DFT results

* tetragonal LaRh2Si2 (lanthanum rhodium silicide) (No. 139), at the r2SCAN equilibrium geometry: r2SCAN with spin–orbit coupling + Boltzmann transport with a constant mean free path (remark: the same calculation in r2SCAN missed its lab check) Hall carrier density at 295 K from the absolute value of the average Hall coefficient 13.8 ×10²² cm⁻³, μ_Hall/ℓ (T = 295 K, MFP ℓ in nm) 0.286 cm²/Vs